Within r2SCAN, 197Au Mössbauer spectroscopy of Ga₃Au₂Y₃ (Cmcm) is found to have an Au quadrupole splitting of 2.28 mm/s, an electric field gradient Vzz at Au of 21.4 ×10²¹ V/m² and an asymmetry parameter of the electric field gradient at Au of 0.09.
A vanadium dopant on a Mg site in β-MgSO₄ (in the growth that favours it most) was studied in r²SCAN with HSE06 band edges, where its formation energy at the VBM for charge state +3 equals -4.10 eV, its formation energy at the VBM for charge state +2 equals -3.94 eV, its formation energy at the VBM for charge state +1 equals -2.54 eV, its formation energy at the VBM for charge state 0 equals 0.91 eV and its formation energy at the VBM for charge state -1 equals 8.48 eV.
Within r2SCAN, Np₂Tl₃O₇ (P1̄) is found to have an average volume per atom of 17.4 Å3/atom.
A La dopant on a Ba site in Ti₅BaO₁₁ (P2₁/c) (in the growth that favours it most) was studied in r²SCAN with HSE06 band edges (remark: further charges may be stable), where its formation energy (EF = Eg/2) equals -1.20 eV.
AuCuYCa (Amm2) was studied in r2SCAN, where its electric field gradient Vzz at Au equals 16.6 ×10²¹ V/m² and its asymmetry parameter of the electric field gradient at Au equals 0.00.
Within r²SCAN+rVV10, HoO₂H₂Cl (P2₁/m) (at 300 K) is found to have a lattice thermal conductivity along the c axis within a single 100 nm grain of 1.9 W/m·K.
Within r²SCAN + SOC, Li3MnRhO6 (C2) is found to have a magnetocrystalline anisotropy energy per unit volume of 2.90 MJ/m³ and a MCA energy of 0.95 meV per magnetic atom.
189Os Mössbauer spectroscopy of Os₃ZrSc₂Si₃ (Amm2) was studied in r2SCAN, where its mean isomer shift δ (vs. ¹⁸⁹Ir source) equals -0.01 mm/s.
Sn₂PtNiLa (P4/nmm) was studied in r2SCAN, where its electric field gradient Vzz at Pt equals -3.94 ×10²¹ V/m² and its asymmetry parameter of the electric field gradient at Pt equals 0.00.
A N dopant on an O site in YBO₂Se (Cmc2₁) (site 4a at 0 0.03 0.08) was studied in r²SCAN with HSE06 band edges, where its transition level ε(0/-1) measured down from the CBM equals 3.16 eV.
Within r²SCAN+rVV10 with HSE06 band edges, an O-on-Bi antisite defect in Bi₂Ba₄O (I4mm) (site 2a at 0 0 0.53, in the growth that favours it most) is found to have a formation energy at the VBM for charge state +1 of 0.51 eV.
Within r²SCAN + SOC, MnCoGe (P-62m) is found to have a magnetocrystalline anisotropy energy per unit volume of -0.42 MJ/m³ and a MCA energy of -0.051 meV per magnetic atom.